DFT results

formula & system & theory & remark & result \\
\hline
dissociation step *CHC(CF3)(O)O → *CF3C(O)O + *CH on the (100) facet of Ir & - & r2SCAN+rVV10//rev-vdW-DF2 & not checked against measurements & reaction energy (each species adsorbed separately) -1.23 eV \\
HCHO* → HCO* + H* on Ru(0001) precovered with 5.9 CH3/nm² & surface cell area 1.02 nm² & rev-vdW-DF2 & not checked against measurements; an adsorbed state may be short-lived & reaction energy (each species adsorbed separately) -0.54 eV \\
(100) surface of β-ZrF4 & ligand transfer F* + Al(CH3)3 → CH3* + AlF(CH3)2, which hands CH3 to a top Zr atom (originally bonded to 6 F; already with 1 CH3 in place of as many F), 1.54 nm² surface cell & r2SCAN+rVV10 & not checked against measurements; the product has a lower form & reaction energy (from the most strongly bound state found to the separated products) 2.20 eV \\
decomposition of adsorbed cyclo[CH(SiCl)CHCHCHCH] into the adsorbates cyclo[CH(Si)CHCHCHCH] and Cl on ScSi(010) terminated by Sc and Si (unit cell with c < a < b) & - & r2SCAN+rVV10//rev-vdW-DF2 & not checked against measurements & reaction energy (each species adsorbed separately) -2.07 eV \\
SiH2Cl2* → SiH2Cl* + Cl* on CoSi(100) (Co/Si-terminated) with 2.6 nm⁻² of preadsorbed acetylacetonate & 1.56 nm² cell, acac: acetylacetonate & r2SCAN+rVV10//rev-vdW-DF2 & not checked against measurements; it may split as it lands; the slab's lower magnetic state isn't used & reaction energy (each species adsorbed separately) -0.66 eV \\
silicon (100)-(2×1) with a single chlorine on each dimer atom & etch step (*Si)2CCl2 + Cl(g) → (*Si)CCl3 + *Si• (Cl• breaking the C-Si back bond, from the C side; once the site has reacted with 1 Cl2; C in place of the reacting Si atom), 1.18 nm² surface cell & RPBE//r2SCAN+rVV10 & not checked against measurements; includes the strain of a crowded layer; other bonds change too; without the halogen atom's spin-orbit coupling & reaction energy (from the separated reactants to the product) -1.78 eV \\
the reaction Ti(CH3)(Cp)* → Ti(Cp)* + CH3* on Si/Ti-terminated Ti5Si3(0001) & - & r2SCAN+rVV10//rev-vdW-DF2 & this method puts whole depositions too far uphill; run without spin, with rev-vdW-DF2's change with spin added; the program warned about an electronic state & reaction energy (each species adsorbed separately) -0.83 eV \\
elementary step Mo(NH)(PF3)4* → Mo(NH)(PF3)3* + PF3* on the Mo/N termination of β-Mo2N(001) & - & r2SCAN+rVV10//rev-vdW-DF2 & this method puts whole depositions too far uphill; a bond is so stretched that an adsorbate may be little more than its pieces & reaction energy (each species adsorbed separately) -0.22 eV \\
Si0.5Ge0.5(100)-(2×1), with one Cl on each dimer atom & etch step (*Ge)(*Si)SiCl2 + Cl(g) → (*Ge)SiCl3 + *Si• (Cl• breaking the Si-Si back bond; once the site has reacted with 1 Cl2), 1.22 nm² surface cell & r2SCAN+rVV10 & not checked against measurements; includes the strain of a crowded layer; one random arrangement of the alloy; the path was followed in a higher electronic state; without the halogen atom's spin-orbit coupling & reaction energy (from the separated reactants to the product) -2.56 eV \\
otherwise clean (10-10)-oriented InN surface & reaction Ga(CH3)2* + H* → GaCH3* + CH4(g) (elimination from an adsorbed fragment; the group's CH3 leaves with the other site's H) at two bonded surface atoms (In-H and N-Ga(CH3)2), 1.61 nm² surface cell & rev-vdW-DF2//r2SCAN+rVV10 & not checked against measurements; a carrier lies partly on the slab's underside; the surface rearranged as it relaxed & reaction energy (to the separated products) -0.02 eV; reaction energy (to the adsorbed products, before desorption) -0.19 eV; desorption energy of the gaseous product 0.17 eV \\
pristine β-Si3N4(10-10) & etch step ClF3(g) → ClF2 (on 2 N) + F (on 1 Si), with the surface's N-Si and N-Si parted (ClF3 breaking its Cl-F bond), 1.32 nm² surface cell & HSE06-D3(BJ)//r2SCAN+rVV10 & not checked against measurements & reaction energy (from the separated reactants to the product) -5.25 eV \\
surface reaction CHCHCC* → C2H2* + C2* on C54 TiSi2(131) (Si/Ti termination, a < b < c setting) & - & r2SCAN+rVV10//rev-vdW-DF2 & not checked against measurements & reaction energy (each species adsorbed separately) -0.08 eV \\